Simulation summary

## an extra S atom in amorphous TiSi, in one cell, at the highest saddle of the easiest endless path, with nearby atoms Ti 2.16, Si 2.33, Ti 2.42, Si 2.43, Ti 2.45 Å away, without zero-point energy
r²SCAN results
remark: not checked against measurements; for H in metallic glasses such barriers are mostly above the measured ones; a learned potential made the glass
permeation activation energy (per atom, referenced to gas-phase triplet S2): 0.67 eV

## Al3Ta (I4/mmm), interstitial C next to a vacancy of Al, vacancy on the 2b Al site, D022 structure
PBEsol results
remark: not checked against measurements
E_f − E_f,min for C sites, Al-rich limit bounded by zero native defect formation energy: 1.00 eV
E_f − E_f,min for C sites, Ta-rich limit bounded by zero native defect formation energy: 0.24 eV
formation energy above that of the most favorable C site, for chemical potentials at the middle of their allowed range: 0.62 eV

## HfSiO4 (I41/amd), Ni on Hf's site, charge -1, spin 3/2, about Cs symmetry, nucleus: Ni with 6 O at 1.99 to 2.13 Å, part of the defect and with the most spin
DD-PBE0 on HSE06 geometries results
remark: not checked against measurements
nickel-61 quadrupolar coupling constant CQ: -65.3 MHz

## F on O's site in amorphous In-Ga-Zn oxide (In:Ga:Zn = 3:2:1), at an O site originally bonded to Ga at 2.00 Å, In at 2.15 Å, In at 2.17 Å, In at 2.23 Å
HSE06 (relaxed in HSE06) results
remark: a learned potential made the glass; not checked against measurements; one site in one model
Fermi level, counted upwards from the conduction band minimum, at which the ion takes two electrons and parts into a neutral O vacancy and a distant ion (charge +1): 0.88 eV